r2SCAN+rVV10 run on Sc3CNCl2 (space group P3m1) finished: volume = 15.9 Å³ per atom
r2SCAN+rVV10 run on tetragonal Fe₂NBr₂ (space group No. 139) finished: net moment = 0.00 μB per atom
r2SCAN run on orthorhombic SrFe₂O₅ (space group No. 55) finished: energy of formation = -1.95 eV per atom
r2SCAN run on ZrTi5Be2N2 (space group Amm2) finished: energy of formation = -0.93 eV per atom
r2SCAN run on orthorhombic TiFe₂B₂ (space group No. 25) finished: energy of formation = -0.59 eV per atom
r2SCAN+U run on monoclinic Ba₂TiSiO₆ (space group No. 11) finished: net moment = 0.00 μB per atom
r2SCAN run on B1 AlN finished: net moment = 0.00 μB per atom
PBE run on Heusler Fe₂TiSn finished: density = 8.40 g/cm³, energy above competing phases = -34 meV/atom, cohesive energy = 4.83 eV/atom, states at Fermi level = 0.06 per eV per atom